Calculated properties

TiN(100) (clean surface), RuO4 adsorbed on a full inhibitor layer of 1-hexyne (bound by BuCCH → C6H9* + ½ H2; 5.6 per nm²), supercell area 1.78 nm², p_gas = 10 Pa by transition-state theory on rev-vdW-DF2//r2SCAN+rVV10 (remark: not checked against measurements; it binds more strongly between the inhibitors; its electronic state is in doubt; the adsorbed precursor is ionized, so this holds only at about one per cell; with estimated vibrations) → log10 of the equilibrium fractional coverage by the intact molecule, ignoring reactions (250 °C) -5.6
a-HfO2 (6.7 OH/nm²), H2O adsorbed on a full inhibitor layer of pivalic acid (bound by tBuCOOH + OH* → C5H9O2* + H2O; 3.3 per nm²), supercell area 1.19 nm², p_gas = 10 Pa by transition-state theory on optB88-vdW//r2SCAN+rVV10 (remark: r2SCAN+rVV10 missed its lab check on layers' densities and losses; includes a rearrangement of the surface; one patch of a glass that a learned potential made) → log10 of the equilibrium fractional coverage by the intact molecule, ignoring reactions (250 °C) -4.5
clean W(110) surface, tetrakis(dimethylamido)hafnium adsorbed on a full inhibitor layer of phenylphosphonic acid (bound by PhPO3H2 → PC6H6O3* + ½ H2; 2.0 per nm²), supercell area 1.48 nm², p_gas = 10 Pa by transition-state theory on rev-vdW-DF2//r2SCAN+rVV10 (remark: not checked against measurements; with estimated vibrations) → log10 of the equilibrium fractional coverage by the intact molecule, ignoring reactions (250 °C) -8.1
bare Ru(0001), bis(ethylcyclopentadienyl)ruthenium adsorbed on a full inhibitor layer of butyl(dimethylamino)dimethylsilane (bound by SiMe2(nBu)(NMe2) → SiC8H20N* + ½ H2; 1.9 per nm²), less one molecule per cell,, 1.57 nm² cell, gas at 10 Pa by transition-state theory on rev-vdW-DF2//r2SCAN+rVV10 (remark: not checked against measurements; the inhibitors move aside, over an unknown barrier; with estimated vibrations) → log10 of the equilibrium fractional coverage by the intact molecule, ignoring reactions (250 °C) -5.4
Cu2O(100) with 5.6 bridging OH per nm² (a model of copper's native oxide), carrying the product of O-H* + Ru(dmpd)2 → O-Ru(dmpd)* + Hdmpd, H2 adsorbed, 1.43 nm² cell, gas at 10 Pa by transition-state theory on rev-vdW-DF2//r2SCAN+rVV10 (remark: not checked against measurements; a bond of the adsorbed molecule is much longer than in the gas; the precursor's own reaction is doubtful; the reference surface relaxed to a lower form) → log10 of the equilibrium fractional coverage by the intact molecule, ignoring reactions (250 °C) -10.3
clean Mo(110) surface, MoCl5 adsorbed on a full inhibitor layer of (dimethylamino)dimethyl(3,3,3-trifluoropropyl)silane (bound by SiMe2(C2H4CF3)(NMe2) → SiC7H15NF3* + ½ H2; 2.0 per nm²), supercell area 1.54 nm², p_gas = 10 Pa by transition-state theory on r2SCAN+rVV10 (remark: not checked against measurements; the adsorbed precursor is ionized, so this holds only at about one per cell; with estimated vibrations) → log10 of the equilibrium fractional coverage by the intact molecule, ignoring reactions (400 °C) 0.0
hydroxylated monoclinic ZrO2(-111), with 4.5 bridging OH per nm², carrying the product of O-H* + RuCpEt(CO)2 → O-RuEt(CO)2* + CpH, H2 adsorbed, supercell area 1.33 nm², p_gas = 10 Pa by transition-state theory on r2SCAN+rVV10 (remark: not checked against measurements; the reference surface relaxed to a lower form) → log10 of the equilibrium fractional coverage by the intact molecule, ignoring reactions (250 °C) -7.4
hydroxylated w-ZnO(0001) with 5.6 bridging OH nm⁻², bis(ethylcyclopentadienyl)ruthenium adsorbed on a full inhibitor layer of aniline (bound by aniline + OH* → C6H6N* + H2O; 4.9 per nm²), less one molecule per cell,, supercell area 1.44 nm², p_gas = 10 Pa by transition-state theory on rev-vdW-DF2//r2SCAN+rVV10 (remark: not checked against measurements; the polar slab has an unscreened field; with estimated vibrations) → log10 of the equilibrium fractional coverage by the intact molecule, ignoring reactions (250 °C) -9.5
a-SiO2 (4.1 OH/nm²), dicarbonyl(methylcyclopentadienyl)(nitrosyl)molybdenum adsorbed on a full inhibitor layer of (dimethylamino)trimethylsilane (bound by SiMe3(NMe2) + H* → SiC3H9* + C2H7N; 2.8 per nm²), less one molecule per cell,, supercell area 1.45 nm², p_gas = 10 Pa by transition-state theory on r2SCAN+rVV10 (remark: not checked against measurements; one patch of a glass that a learned potential made; the slab has a lower form; with estimated vibrations) → log10 of the equilibrium fractional coverage by the intact molecule, ignoring reactions (250 °C) -7.9
hydroxylated hexagonal La2O3(0001), with 10.0 OH per nm², tetrakis(dimethylamido)hafnium adsorbed on a full inhibitor layer of aniline (bound by aniline + OH* → C6H6N* + H2O; 3.3 per nm²), 1.20 nm² cell, gas at 10 Pa by transition-state theory on rev-vdW-DF2//r2SCAN+rVV10 (remark: not checked against measurements; the slab has a lower form; the surface has many forms, and lower ones may exist; with estimated vibrations) → log10 of the equilibrium fractional coverage by the intact molecule, ignoring reactions (250 °C) -9.7
amorphous Ta2O5 surface with 4.7 OH per nm², after dissociative adsorption Mo(cht)(CO)3 → Mo(cht)(CO)2* + CO, H2 adsorbed, supercell area 1.27 nm², p_gas = 10 Pa by transition-state theory on ωB97M-V//r2SCAN+rVV10 (remark: not checked against measurements; one patch of a glass that a learned potential made; the slab has a lower form) → log10 of the equilibrium fractional coverage by the intact molecule, ignoring reactions (250 °C) -8.3
hydroxylated rutile SnO2(110), with 4.7 terminal OH and 4.7 bridging OH per nm², MoO2Cl2 adsorbed on a full inhibitor layer of (dimethylamino)trimethylsilane (bound by SiMe3(NMe2) + H* → SiC3H9* + C2H7N; 2.3 per nm²), 1.29 nm² cell, gas at 10 Pa by transition-state theory on r2SCAN+rVV10 (remark: not checked against measurements; sensitive to the slab's thickness; with estimated vibrations) → log10 of the equilibrium fractional coverage by the intact molecule, ignoring reactions (400 °C) -10.5